compound, symmetry, system, theory, atomic volume [Å³ per atom]
Hf12O23, "Cm, monoclinic", no spin, r2SCAN meta-GGA, 14.3
Hf4La3KSb2Te2O24, "P-3, trigonal", -, r2SCAN meta-GGA, 14.8
V7BiSr8Rb8O32, "P1, triclinic", -, r2SCAN meta-GGA, 16.3
Li6TaSb17O48, C2, -, HSE06 hybrid DFT, 11.1
PdZr2Te4, C2/m, -, r2SCAN meta-GGA, 26.8
Ba2MoO5, Pna21, -, r²SCAN+U, 15.5
Sc2TeS2, "Immm, orthorhombic", -, HSEsol, 24.4
Ni6Mo2Sb2O17, R32, -, r²SCAN+U+rVV10, 11.7
Ti27S52, "C2, monoclinic", -, r²SCAN+rVV10, 19.8
TaCrMn2O6, "R32, rhombohedral", -, r²SCAN+U, 11.2
ordered NaTa0.5Nb0.5Te2, "Pmmn, orthorhombic", -, r²SCAN+rVV10, 24.9
BiAl3Ti4, "P4/nmm, tetragonal", -, r²SCAN+rVV10, 18.8